First-principles data

Compound  Case  Method  Remark  Result
hydroxylated α-Al2O3(0001), with 15.3 bridging OH per nm²  band of the Mo-F stretch of F bonded to Mo (one mode per cell) at the reacting site after the step O-H* + (O)2MoF4* → (O)3MoF3* + HF (earlier: MoF6 binds at O-H and loses F as HF, then the grafted group loses F as HF to another O-H), 1.4 nm² cell  rev-vdW-DF2  such values missed their lab check in r2SCAN+rVV10; the product may have lower forms; less sure, as it couples to atoms that were held  vibrational frequency in the harmonic approximation 639 1/cm
bare molybdenum (110) substrate  band of the antisymmetric deformation of CH3 bonded to O (2 modes per cell) at the reacting site before the step OMe* + H* → MeOH (earlier: MeOH dissociates at a bond to H), in-plane cell area of 1.1 nm²  rev-vdW-DF2  such values missed their lab check in r2SCAN+rVV10  ω_harm (intensity-weighted mean) 1423 1/cm
otherwise H-passivated (110) surface of Si  band of the symmetric Sn-H stretch of SnH3 bonded to Si (one mode per cell) at the reacting site after the step SnH4(g) → SnH3* + H* (at two bonded surface atoms (bare Si and bare Si)), in-plane cell area of 1.3 nm²  r2SCAN+rVV10  the product may have lower forms  vibrational frequency in the harmonic approximation 1891 1/cm; anharmonic vibrational frequency in the Morse approximation 1826 1/cm; harmonic frequency with H replaced by D 1340 1/cm
bare ruthenium (0001) substrate  band of the skeletal bend at N bonded to two C and two Ru (mixed with the skeletal bend at Ru bonded to N and 9 Ru; the 3rd highest in wavenumber of 3 such; one mode per cell) at the reacting site before the step NMe2* → NMe* + CH3* (earlier: NMe2 is adsorbed alone), in-plane cell area of 1.0 nm²  DFT-PBEsol  such values missed their lab check in r2SCAN+rVV10  vibrational frequency in the harmonic approximation 302 1/cm
alpha-cristobalite SiO2 (101) surface carrying 4.9 × 10¹⁴ single silanols/cm²  band of the antisymmetric deformation of CH3 bonded to N (11 modes per cell) at the reacting site after the step Hf-O-H* + Zr(NMe2)4 → Hf-O-Zr(NMe2)3* + HNMe2 (earlier: HfCl4 binds at O-H and loses Cl as HCl, then H2O replaces the grafted group's Cl with OH, releasing HCl (three times)), in-plane cell area of 1.6 nm²  r2SCAN+rVV10  such values missed their lab check in r2SCAN+rVV10; the product may have lower forms  ω_harm (intensity-weighted mean) 1481 1/cm; harmonic frequency with H replaced by D 1064 1/cm
β-Si3N4(0001) with 6.0 NH2/nm² and 6.0 NH/nm²  band of the antisymmetric Hf-N stretch of N bonded to two C and Hf (mixed with the rock of CH3 bonded to N; one mode per cell) at the reacting site after the step N-H* + Hf(NMe2)4 → N-Hf(NMe2)3* + HNMe2, in-plane cell area of 1.5 nm²  r2SCAN+rVV10  such values missed their lab check in r2SCAN+rVV10; the product may have lower forms; less sure, as it couples to atoms that were held  vibrational frequency in the harmonic approximation 521 1/cm; harmonic frequency with H replaced by D 454 1/cm
Si0.5Ge0.5(100) with each dimer bearing OH at its Si end and H at its Ge end, on alternating sides from dimer to dimer along the row  gain peak (mostly the O-H stretch of weakly hydrogen-bonded OH bonded to Si) in the infrared difference spectrum (after less before, reacting groups only, field normal to the surface, 20 cm-1 line width) of the step O-H* + SiMe3(NMe2) → O-SiMe3* + HNMe2, in-plane cell area of 1.2 nm²  r2SCAN+rVV10  one random arrangement of the alloy; the product may have lower forms  vibrational frequency in the harmonic approximation 3759 1/cm
a-InGaZnO4 terminated by OH at an areal density of 6.9 nm⁻²  band of the bend of OH bonded to two Zn (mixed with the bend of OH bonded to Ga and In; the lower in wavenumber of 2 such; one mode per cell) at the reacting site after the step O-SiH2(NEt2)* + H2O → O-SiH2(OH)* + HNEt2 (earlier: SiH2(NEt2)2 binds at O-H and loses NEt2 as HNEt2), in-plane cell area of 1.2 nm²  DFT-PBEsol  such values missed their lab check in r2SCAN+rVV10; one small patch, and a learned potential made the glass; the product may have lower forms  vibrational frequency in the harmonic approximation 729 1/cm